First-principles data

RuIr$_3$Sn$_8$ (#221)
functional: DFT-r2SCAN
net magnetic moment: 0.00 μB/atom

Y$_3$Ta$_9$O$_{26}$F (#11)
functional: r²SCANh
density: 8.03 g/cm³
energy above competing phases: 20 meV/atom

MnW16ReS36 (Pm, no. 6)
functional: r²SCAN+rVV10
volume: 18.1 Å³/atom

K$_3$NaZn$_{12}$O$_{14}$ (#6)
functional: DFT-HSE06
computed least direct gap: 2.23 eV

Hf$_6$TeO$_{14}$ (#2)
functional: DFT-r2SCAN
net magnetic moment: 0.00 μB/atom

Ba$_3$Lu$_2$O$_5$I$_2$ (#139)
functional: DFT-r2SCAN
computed least direct gap: 4.13 eV

LaThNiN (Cmcm)
functional: DFT (LDA)
shear modulus: 50 GPa
Young's modulus: 129 GPa

Ag$_3$V$_2$O$_8$ (#2)
functional: r²SCAN+U
density: 4.93 g/cm³
energy above competing phases: 49 meV/atom
states at Fermi level: 0.17 per eV per atom

Be$_2$Si$_3$CN$_4$ (#4)
functional: DFT-HSE06
computed band gap: 5.08 eV

CoIr$_2$ (#71), (015) face
functional: DFT-r2SCAN
surface energy: 2.47 J/m2

Ra$_2$ZrTaO$_6$ (#166)
functional: DFT-r2SCAN
volume: 14.7 Å³/atom

Sn$_6$As$_4$OS (#6), (210) face
functional: DFT-r2SCAN
surface energy: 0.37 J/m2

ZnBeS$_2$ (#26)
functional: DFT-r2SCAN
formation energy: -1.06 eV/atom

Na$_2$Ge(OH)$_6$ (#148)
functional: DFT-HSE06
computed band gap: 6.27 eV

LiIn2Al2Sb3Te2 (I-4m2)
functional: r²SCAN+rVV10
shear modulus: 20 GPa
Young's modulus: 51 GPa

ScTiN$_2$ (#227)
functional: DFT-r2SCAN
density: 4.87 g/cm³
energy above competing phases: -2 meV/atom
cohesive energy: 6.64 eV/atom
states at Fermi level: 0.30 per eV per atom